InAs:Se (F-43m, N_Se = 5.6×10²⁰ cm⁻³, 3.12% of As sites), periodic array of neutral dopants, at the undoped r2SCAN+rVV10 lattice, no spin-orbit coupling
functional: HSE06 on r2SCAN geometries
remark: not checked against measurements
ratio of doped to pristine band group velocity at the Fermi level, with supercell folding corrected for: 0.99
spectral weight of the unfolded band at the Fermi surface: 96 %
contribution of selenium orbitals to the band on the Fermi surface (FS): 1.8 %
pre-doping band weight on the replaced atom at E_F: 1.2 %

Al-substituted R3m InGaZnO₄ (Ga-site fraction 4%, dopant density 4.9×10²⁰ cm⁻³), crystal with Ga and Zn in separate layers, periodic array of neutral dopants, at the undoped r2SCAN lattice, no spin-orbit coupling
functional: LAK on r2SCAN geometries
remark: not checked against measurements
doped-to-undoped conduction band velocity ratio at the filling level for one electron per dopant, corrected for supercell band folding: 0.99
spectral weight retained by the unfolded CB at the energy that one electron per dopant would fill it to: 100 %
fraction of conduction-band weight on aluminum at the level one electron per dopant would fill to: 0.2 %
CB weight on replaced host atom (undoped, at E_F for n = N_dopant): 0.7 %

2H-MoS₂:As (P63/mmc, [As] = 7.7×10²⁰ cm⁻³, 2.08% of S sites), bulk layered crystal, periodic array of neutral dopants, at the undoped r2SCAN+rVV10 lattice, no spin-orbit coupling
functional: r2SCAN on r2SCAN+rVV10 geometries
remark: not checked against measurements
ratio of doped to pristine band group velocity at the Fermi level, with supercell folding corrected for: 0.96
spectral weight of the unfolded band at the Fermi surface: 90 %
contribution of arsenic orbitals to the band on the Fermi surface (FS): 3.6 %
pre-doping band weight on the replaced atom at E_F: 0.7 %

GaN (P63mc) with S on 2.08% of the N sites (9.2×10²⁰ cm⁻³), periodic array of neutral dopants, at the undoped r2SCAN lattice, no spin-orbit coupling
functional: HSE06 on r2SCAN geometries
remark: not checked against measurements
ratio of doped to pristine band group velocity at the Fermi level, with supercell folding corrected for: 1.01
spectral weight of the unfolded band at the Fermi surface: 97 %
contribution of sulfur orbitals to the band on the Fermi surface (FS): 0.7 %
pre-doping band weight on the replaced atom at E_F: 1.4 %

Si₃Ge (space group P-4m2) with 4.17% of the Si atoms replaced by Al (1.5×10²¹ cm⁻³), ordered alloy, periodic array of neutral dopants, site beside 2 Si and 2 Ge, at the undoped r2SCAN lattice, site symmetry mm2, no spin-orbit coupling
functional: HSE06 on r2SCAN geometries
remark: not checked against measurements; another form is close in energy, and other methods may prefer it
ratio of doped to pristine band group velocity at the Fermi level, with supercell folding corrected for: 1
spectral weight of the unfolded band at the Fermi surface: 80 %
contribution of aluminum orbitals to the band on the Fermi surface (FS): 5.4 %
pre-doping band weight on the replaced atom at E_F: 2.8 %

Ia-3 In₂O₃ with 9.5×10²⁰ Ga atoms/cm³ occupying 3.12% of the In positions, periodic array of neutral dopants, site beside 6 O, at the undoped r2SCAN lattice, site symmetry -3, no spin-orbit coupling
functional: r²SCAN
remark: not checked against measurements; another form is close in energy, and other methods may prefer it
doped-to-undoped conduction band velocity ratio at the filling level for one electron per dopant, corrected for supercell band folding: 1
spectral weight retained by the unfolded CB at the energy that one electron per dopant would fill it to: 100 %
fraction of conduction-band weight on gallium at the level one electron per dopant would fill to: 1.3 %
CB weight on replaced host atom (undoped, at E_F for n = N_dopant): 1.8 %

Tl-substituted R3m InGaZnO₄ (In-site fraction 6.25%, dopant density 7.7×10²⁰ cm⁻³), crystal with Ga and Zn in separate layers, periodic array of neutral dopants, at the undoped r2SCAN lattice, no spin-orbit coupling
functional: r²SCAN
remark: not checked against measurements
doped-to-undoped conduction band velocity ratio at the filling level for one electron per dopant, corrected for supercell band folding: 0.94
spectral weight retained by the unfolded CB at the energy that one electron per dopant would fill it to: 92 %
fraction of conduction-band weight on thallium at the level one electron per dopant would fill to: 8.9 %
CB weight on replaced host atom (undoped, at E_F for n = N_dopant): 1.8 %

P42/mnm phase of SnO₂ in which germanium substitutes for 3.12% of the tin atoms (8.6×10²⁰ dopants per cm³), periodic array of neutral dopants, at the undoped r2SCAN lattice, no spin-orbit coupling
functional: TASK on r2SCAN geometries
remark: not checked against measurements
doped-to-undoped conduction band velocity ratio at the filling level for one electron per dopant, corrected for supercell band folding: 1
spectral weight retained by the unfolded CB at the energy that one electron per dopant would fill it to: 99 %
fraction of conduction-band weight on germanium at the level one electron per dopant would fill to: 2.1 %
CB weight on replaced host atom (undoped, at E_F for n = N_dopant): 1.7 %

InGaZnO4 (R3m) with Zr on 25% of the Zn sites (3.1×10²¹ cm⁻³), crystal with Ga and Zn in separate layers, periodic array of neutral dopants, at the undoped r2SCAN lattice, no spin-orbit coupling
functional: HSE06 on r2SCAN geometries
remark: not checked against measurements
ratio of doped to pristine band group velocity at the Fermi level, with supercell folding corrected for: 1.04
spectral weight of the unfolded band at the Fermi surface: 89 %
contribution of zirconium orbitals to the band on the Fermi surface (FS): 3.5 %
pre-doping band weight on the replaced atom at E_F: 2.0 %

monoclinic β-Ga₂O₃ (C2/m) with 1.67% of the Ga atoms replaced by Zr (6.3×10²⁰ cm⁻³), periodic array of neutral dopants, site beside 6 O, at the undoped r2SCAN lattice, no spin-orbit coupling
functional: LAK on r2SCAN geometries
remark: not checked against measurements
ratio of doped to pristine band group velocity at the Fermi level, with supercell folding corrected for: 0.98
spectral weight of the unfolded band at the Fermi surface: 98 %
contribution of zirconium orbitals to the band on the Fermi surface (FS): 0.7 %
pre-doping band weight on the replaced atom at E_F: 0.9 %

Ge:Sn (Fd-3m, [Sn] = 3.4×10²⁰ cm⁻³, 0.781% of Ge sites), periodic array of neutral dopants, at the undoped r2SCAN lattice, no spin-orbit coupling, conduction band edge taken at L
functional: TASK on r2SCAN geometries
remark: not checked against measurements
doped-to-undoped conduction band velocity ratio at the filling level for one electron per dopant, corrected for supercell band folding: 1
spectral weight retained by the unfolded CB at the energy that one electron per dopant would fill it to: 99 %
fraction of conduction-band weight on tin at the level one electron per dopant would fill to: 0.3 %
CB weight on replaced host atom (undoped, at E_F for n = N_dopant): 0.8 %

Si₃Ge (space group P-4m2) with 12.5% of the Ge atoms replaced by Sn (1.5×10²¹ cm⁻³), ordered alloy, periodic array of neutral dopants, at the undoped r2SCAN lattice, no spin-orbit coupling
functional: LAK on r2SCAN geometries
remark: not checked against measurements
doped-to-undoped conduction band velocity ratio at the filling level for one electron per dopant, corrected for supercell band folding: 1
spectral weight retained by the unfolded CB at the energy that one electron per dopant would fill it to: 98 %
fraction of conduction-band weight on tin at the level one electron per dopant would fill to: 4.8 %
CB weight on replaced host atom (undoped, at E_F for n = N_dopant): 4.4 %

3C-SiC crystal (F-43m) with 1.8×10²¹ aluminum atoms per cubic centimeter incorporated on 3.7% of its carbon sites, periodic array of neutral dopants, at the undoped r2SCAN lattice, no spin-orbit coupling
functional: TASK on r2SCAN geometries
remark: not checked against measurements
band velocity relative to the undoped band's (corrected for the array's band folding, valence band, at the level that one hole per dopant would reach): 0.67
surviving spectral weight of the unfolded band (VB, at the energy for 1 hole/dopant): 63 %
share of the band on Al (valence band, at the level that one hole per dopant would reach): 1.5 %
share of the band on the replaced atom before doping (valence band, at the level that one hole per dopant would reach): 2.7 %

4H-SiC:Sb (P63mc, 1.56% of C sites, [Sb] = 7.6×10²⁰ cm⁻³), periodic array of neutral dopants, site beside 4 Si (hexagonal), at the undoped r2SCAN lattice, site symmetry 3m, no spin-orbit coupling
functional: TASK on r2SCAN geometries
remark: not checked against measurements; another form is close in energy, and other methods may prefer it
ratio of doped to pristine band group velocity at the Fermi level, with supercell folding corrected for: 1
spectral weight of the unfolded band at the Fermi surface: 94 %
contribution of antimony orbitals to the band on the Fermi surface (FS): 3.2 %
pre-doping band weight on the replaced atom at E_F: 0.3 %

InAs:Cd (F-43m, N_Cd = 2.8×10²⁰ cm⁻³, 1.56% of In sites), periodic array of neutral dopants, at the undoped r2SCAN+rVV10 lattice, no spin-orbit coupling
functional: TASK on r2SCAN geometries
remark: not checked against measurements
ratio of doped to pristine band group velocity at the Fermi level, with supercell folding corrected for: 0.97
spectral weight of the unfolded band at the Fermi surface: 94 %
contribution of cadmium orbitals to the band on the Fermi surface (FS): 1.7 %
pre-doping band weight on the replaced atom at E_F: 0.4 %

2H-MoSe₂:Nb (P63/mmc, [Nb] = 6.7×10²⁰ cm⁻³, 4.17% of Mo sites), bulk layered crystal, periodic array of neutral dopants, at the undoped r2SCAN+rVV10 lattice, no spin-orbit coupling
functional: TASK on r2SCAN+rVV10 geometries
remark: not checked against measurements
ratio of doped to pristine band group velocity at the Fermi level, with supercell folding corrected for: 0.94
spectral weight of the unfolded band at the Fermi surface: 78 %
contribution of niobium orbitals to the band on the Fermi surface (FS): 6.2 %
pre-doping band weight on the replaced atom at E_F: 3.2 %

3C-SiC crystal (F-43m) with 1.8×10²¹ gallium atoms per cubic centimeter incorporated on 3.7% of its carbon sites, periodic array of neutral dopants, at the undoped r2SCAN lattice, no spin-orbit coupling
functional: r²SCAN
remark: not checked against measurements
band velocity relative to the undoped band's (corrected for the array's band folding, valence band, at the level that one hole per dopant would reach): 0.80
surviving spectral weight of the unfolded band (VB, at the energy for 1 hole/dopant): 66 %
share of the band on Ga (valence band, at the level that one hole per dopant would reach): 2.2 %
share of the band on the replaced atom before doping (valence band, at the level that one hole per dopant would reach): 2.7 %

hexagonal ZnO (P63mc) in which Zr substitutes for 1.39% of the Zn (dopant concentration 5.9×10²⁰ cm⁻³), periodic array of neutral dopants, at the undoped r2SCAN lattice, no spin-orbit coupling
functional: r²SCAN
remark: not checked against measurements
ratio of doped to pristine band group velocity at the Fermi level, with supercell folding corrected for: 0.99
spectral weight of the unfolded band at the Fermi surface: 98 %
contribution of zirconium orbitals to the band on the Fermi surface (FS): 0.5 %
pre-doping band weight on the replaced atom at E_F: 0.6 %

Sc-doped ZnO (P63mc, 2.78% of Zn sites substituted, 1.2×10²¹ cm⁻³), periodic array of neutral dopants, at the undoped r2SCAN lattice, no spin-orbit coupling
functional: r²SCAN
remark: not checked against measurements
ratio of doped to pristine band group velocity at the Fermi level, with supercell folding corrected for: 0.99
spectral weight of the unfolded band at the Fermi surface: 98 %
contribution of scandium orbitals to the band on the Fermi surface (FS): 1.0 %
pre-doping band weight on the replaced atom at E_F: 1.2 %

I-doped ZnO (P63mc, 2.78% of O sites substituted, 1.2×10²¹ cm⁻³), periodic array of neutral dopants, at the undoped r2SCAN lattice, no spin-orbit coupling
functional: HSE06 on r2SCAN geometries
remark: not checked against measurements
ratio of doped to pristine band group velocity at the Fermi level, with supercell folding corrected for: 1.03
spectral weight of the unfolded band at the Fermi surface: 93 %
contribution of iodine orbitals to the band on the Fermi surface (FS): 1.7 %
pre-doping band weight on the replaced atom at E_F: 1.5 %

β-Ga₂O₃ (C2/m) with substitutional W_Ga at a concentration of 1.6×10²¹ cm⁻³ (4.17% of Ga sites), periodic array of neutral dopants, site beside 6 O, at the undoped r2SCAN lattice, site symmetry m, no spin-orbit coupling
functional: TASK on r2SCAN geometries
remark: not checked against measurements
doped-to-undoped conduction band velocity ratio at the filling level for one electron per dopant, corrected for supercell band folding: 0.99
spectral weight retained by the unfolded CB at the energy that one electron per dopant would fill it to: 97 %
fraction of conduction-band weight on tungsten at the level one electron per dopant would fill to: 0.7 %
CB weight on replaced host atom (undoped, at E_F for n = N_dopant): 2.1 %

β-Ga2O3 (C2/m) with W on 1.67% of the Ga sites (6.3×10²⁰ cm⁻³), periodic array of neutral dopants, site beside 6 O, at the undoped r2SCAN lattice, site symmetry m, no spin-orbit coupling
functional: TASK on r2SCAN geometries
remark: not checked against measurements
doped-to-undoped conduction band velocity ratio at the filling level for one electron per dopant, corrected for supercell band folding: 0.99
spectral weight retained by the unfolded CB at the energy that one electron per dopant would fill it to: 98 %
fraction of conduction-band weight on tungsten at the level one electron per dopant would fill to: 0.5 %
CB weight on replaced host atom (undoped, at E_F for n = N_dopant): 0.9 %

InP:S (F-43m, N_S = 7.3×10²⁰ cm⁻³, 3.7% of P sites), periodic array of neutral dopants, at the undoped r2SCAN+rVV10 lattice, no spin-orbit coupling
functional: LAK on r2SCAN geometries
remark: not checked against measurements
ratio of doped to pristine band group velocity at the Fermi level, with supercell folding corrected for: 0.98
spectral weight of the unfolded band at the Fermi surface: 95 %
contribution of sulfur orbitals to the band on the Fermi surface (FS): 4.6 %
pre-doping band weight on the replaced atom at E_F: 1.4 %

SiGe:C (F-43m, N_C = 2.2×10²⁰ cm⁻³, 0.926% of Si sites), ordered alloy, periodic array of neutral dopants, at the undoped r2SCAN lattice, no spin-orbit coupling
functional: r²SCAN
remark: not checked against measurements
doped-to-undoped conduction band velocity ratio at the filling level for one electron per dopant, corrected for supercell band folding: 0.98
spectral weight retained by the unfolded CB at the energy that one electron per dopant would fill it to: 95 %
fraction of conduction-band weight on carbon at the level one electron per dopant would fill to: 1.5 %
CB weight on replaced host atom (undoped, at E_F for n = N_dopant): 0.4 %